Simulation summary

Within ωB97M-V without VV10//ωB97X-D3(BJ), gaseous MnCp(CO)2(CNMe) (name: dicarbonyl(cyclopentadienyl)(methyl isocyanide)manganese) (remark: not checked against measurements) is found to have a mean static electronic polarisability of 21.3 Å^3. Within ωB97M-V without VV10//ωB97X-D3(BJ), gaseous Co(CO)(NO)(PMe3) (name: carbonyl(nitrosyl)(trimethylphosphine)cobalt) (remark: not checked against measurements; spin-contaminated) is found to have a mean static electronic polarisability of 19.0 Å^3.